First-principles data

| Compound | Space group | System | Theory | Mean electron mass [electron masses] |
|---|---|---|---|---|
| ordered Mg0.75Zn0.25S0.25Te0.75 | R3m | - | HSE06 | 0.21 |
| NOIF4 | I4cm | at 1 GPa | PBEsol+D3 | 2.61 |